Calculated properties

We ran HISS on PbZnP₂ (space group I-42d, tetragonal) (+3% biaxial strain in the (001) plane, other dimensions held) and found that its calculated smallest direct gap is 0.655 eV, its energy relative to the unstrained cell is 19.98 meV/atom and its mean in-plane stress, positive in tension is 4.444 GPa.
When AlPt₃ (space group Pm-3m, cubic) is calculated with PET-MAD-S 1.6 (machine-learned potential), the volume is 14.8 Å³ per atom.